First-principles data

When NaZnSO4F (C2/c) is calculated with GW (G0W0 from r²SCAN), the calculated least direct gap is 8.45 eV, the quasiparticle weight at valence top is 0.81, the quasiparticle weight at conduction bottom is 0.87, the calculated band gap with spin-orbit coupling is 8.26 eV and the calculated least direct gap with spin-orbit coupling is 8.45 eV. We ran r²SCAN+U on IrFeZn2O6 (P21/c) and found that its mean Bader basin volume (Zn) is 9.0 Å³, its mean Bader basin volume (Fe) is 7.5 Å³, its mean Bader basin volume (Ir) is 11.1 Å³ and its mean Bader basin volume (O) is 10.8 Å³.